Calculated properties

[r2SCAN] Fe14GaGe (#65), neutral Fe vacancy (VFe) (site 1 of 6), 32-atom cell: mean outward shift of the defect site's first shell of neighbours = -0.113 Å, largest shift of a host atom = 0.143 Å
[r2SCAN] Sc5As4Se (#71), neutral interstitial O atom (O_i), 30-atom cell: largest shift of a host atom = 0.399 Å